First-principles data

According to LDA, intermetallic Pt3Sn (No. 225) (remark: doubtful: the cell is unstable against strain in DFT) has an elastic stiffness c11 of 214.3 GPa, an elastic stiffness c12 of 244.0 GPa and an elastic stiffness c44 of 86.72 GPa.
According to HSE, intermetallic Lu4FeMg3 (No. 123) has a formation energy from the elements of 0.05 eV/atom.